First-principles data

| Crystal | Symmetry | Case | Theory | Remark | Result |
|---|---|---|---|---|---|
| CuInSn2O6 | Pmm2 | under uniaxial strain of +1.2% in the [001] direction | HSE03 | - | calculated band gap 0.00 eV |
| CoNi3 | Cmmm | -1% (001) biaxial strain | MEAM (force field) | - | energy relative to the unstrained cell 2.591 meV/atom; mean in-plane stress, positive in tension -3.825 GPa |
| Co2AgAl2 | I4/mmm | - | SevenNet-l3i5 (machine-learned potential) | doubtful: it relaxed to a cell whose proportions differ from the given one's by over 8% | shear modulus (Hill average) 42.10 GPa; Young's modulus (Hill average) 115.4 GPa; elastic constant C11 208.6 GPa; elastic constant C12 167.9 GPa; elastic constant C13 120.2 GPa; elastic constant C33 155.9 GPa |
| In2GaAlS6 | R3 | - | SevenNet-0 (machine-learned potential) | - | lowest optical phonon at the zone centre (negative if imaginary) 29.82 cm⁻¹ |
| CsCl-type FeCo | - | - | PBEsol | - | energy of formation -0.04 eV/atom |
| Pt2SSe3 | - | nanosheet, cell parameters taken from Ge2SSe3 | PBE | doubtful | ionization energy 5.30 eV |
| Sr2Ge2As3Cl3 | Cm | - | MACE-MPA-0 (machine-learned potential) | doubtful: it relaxed to a cell whose proportions differ from the given one's by over 8% | bulk modulus 17 GPa |
| Al6PAs3Sb2 | P3m1 | +1.6% (10-10) biaxial strain | SevenNet-l3i5 (machine-learned potential) | - | volume 25.6 Å³/atom |